First-principles data

PBEsol on HSE06 geometries predicts that a lutetium atom occupying a hafnium lattice site paired with a titanium atom occupying a hafnium lattice site in baddeleyite-type HfO2 (charge 0, spin 1/2, about C1 symmetry, nucleus: Hf with 7 O at 2.04 to 2.27 Å, 2.27 Å from the atom with the most spin) has a site spin magnetisation (Voronoi-cell integration) of -0.008 electrons.